When a random alloy of CdGe0.875Si0.125As2 (I-42d) is calculated with r²SCAN+rVV10, the volume is 25 Å³/atom. When Ge on N's site in MgGeN2 (I-42d) is calculated with r²SCAN with HSE06 band edges, the unpaired electrons (charge +3) is 0.00, the unpaired electrons (charge 0) is 1 and the unpaired electrons (charge -1) is 0.00. When YPtGa (Pnma) is calculated with DFT (r2SCAN), the volume is 19 Å³/atom. When Cu at an interstitial site in rock-salt KH (in the growth limit that most favours this defect) is calculated with r²SCAN with HSE06 band edges, the formation energy with Fermi level at valence band top (charge +3) is -2.41 eV, the formation energy with Fermi level at valence band top (charge +2) is -2.07 eV, the formation energy with Fermi level at valence band top (charge +1) is -1.51 eV, the formation energy with Fermi level at valence band top (charge 0) is 2.72 eV and the formation energy with Fermi level at valence band top (charge -1) is 6.14 eV.